DFT results

## reaction Ir(C2H4)2(Cp)* → Ir(C2H4)2* + (Cp)* on Ir(111) precovered with 5.0 O per nm², lateral cell area: 1.61 nm²
harmonic transition-state theory on rev-vdW-DF2 results
remark: this method missed its lab check on clean surfaces' barriers; any barrier to entering the layer is left out; the saddle is mainly another motion than the bond's breaking; may be too fast, as any rise to the separated fragments isn't counted
log₁₀ of the reaction probability per gas-surface collision at 300 °C, without blocking by the layer: -5.5

## reaction Ru(dmpd)2* → Ru(CH3C(CH)CHC(CH2)CH3)(dmpd)* + H* on Ru(10-15) precovered with 5.9 CO per nm², 1.69 nm² cell, dmpd: 2,4-dimethylpentadienyl
harmonic transition-state theory on RPBE//rev-vdW-DF2 results
remark: any barrier to entering the layer is left out; may be too fast, as any rise to the separated fragments isn't counted
log₁₀ of the reaction probability per gas-surface collision at 300 °C, without blocking by the layer: -17.1

## HCOOH* dissociation to COOH* + H* on (CH3)3CN/Mo(110) with 2.9 (CH3)3CN species/nm², lateral cell area: 1.75 nm²
harmonic transition-state theory on RPBE//rev-vdW-DF2 results
remark: any barrier to entering the layer is left out
log₁₀ of the reaction probability per gas-surface collision at 300 °C, without blocking by the layer: -6.1

## surface reaction SiH3CH3(a) → CH3(a) + SiH3(a) on Si-terminated TaSi2(10-12) with I preadsorbed at 6.5 atoms nm⁻², lateral cell area: 1.53 nm²
harmonic transition-state theory on RPBE//rev-vdW-DF2 results
remark: the barrier may be far too high, as the path may not begin at the reactant's lowest pose; the surface itself rearranges; the search may have missed a lower arrangement of the layer; only an estimate, as no saddle converged
log₁₀ of the reaction probability per gas-surface collision at 300 °C, without blocking by the layer: -31.9

## reaction HI* → H* + I* on Rh(111) precovered with 1.9 acac per nm², 1.57 nm² cell, acac: acetylacetonate
harmonic transition-state theory on optB88-vdW//rev-vdW-DF2 results
remark: the same calculation in rev-vdW-DF2 missed its lab check on clean surfaces' barriers; any barrier to entering the layer is left out; the saddle is mainly another motion than the bond's breaking
log₁₀ of the reaction probability per gas-surface collision at 300 °C, without blocking by the layer: 0.0

## surface reaction SiH3CH3(a) → CH3(a) + SiH3(a) on Si-terminated CoSi2(111) with Cl preadsorbed at 9.9 atoms nm⁻², lateral cell area: 1.12 nm²
harmonic transition-state theory on RPBE//rev-vdW-DF2 results
remark: the layer has a lower arrangement that the search missed; the surface itself rearranges; may include a further rebuilding of the surface; no saddle, and the path may rise further
log₁₀ of the reaction probability per gas-surface collision at 300 °C, without blocking by the layer: -30.7

## surface reaction Al(CH3)2Cl(ads) → Al(CH3)2(ads) + Cl(ads) on Al/Sc-terminated Al3Sc(111) with 10.3 Sc adatoms per nm², lateral cell area: 1.16 nm²
harmonic transition-state theory on optB88-vdW//rev-vdW-DF2 results
remark: the same calculation in rev-vdW-DF2 missed its lab check on clean surfaces' barriers; no saddle was found on the path; may be too fast, as any rise to the separated fragments isn't counted
log10 of the reaction probability per gas-surface collision at 300 °C: 0.0

## surface reaction Al(CH3)2Cl(ads) → Al(CH3)2(ads) + Cl(ads) on Al/Ni-terminated NiAl(110) with 22.4 Ni adatoms per nm², lateral cell area: 0.94 nm²
harmonic transition-state theory on optB88-vdW//rev-vdW-DF2 results
remark: the same calculation in rev-vdW-DF2 missed its lab check on clean surfaces' barriers; the surface itself rearranges; the layer rearranges into a higher form than its reference, and a lower one may exist
log10 of the reaction probability per gas-surface collision at 300 °C: 0.0

## SiH2Cl2* → SiH2Cl* + Cl* on the Si-terminated NiSi2(111) surface with 7.8 CO/nm² preadsorbed, lateral cell area: 1.15 nm²
harmonic transition-state theory on RPBE//rev-vdW-DF2 results
remark: the layer has a lower arrangement that the search missed; counts from the reactant's rearranged layer; the top may be too high, as its layer is in a higher form than the reactant's; the layer is metastable
log₁₀ of the reaction probability per gas-surface collision at 300 °C, without blocking by the layer: -13.1